DFT results

Q: What does r2SCAN give for rhombohedral Sc$_{4}$Pd$_{3}$Ge (space group R$\bar{3}$m)?
A: The number of 4p electrons per germanium atom in filled states is 3.4 and the Ge 4p-band center vs. E$_{F}$ (occupied states) is -2.99 eV.

Task: estimate the r2SCAN result for ScCuAgIn (space group F-43m).
Answer: second-order elastic constant C$_{11}$ 121 GPa, second-order elastic constant C$_{12}$ 91.6 GPa and second-order elastic constant C$_{44}$ 65.5 GPa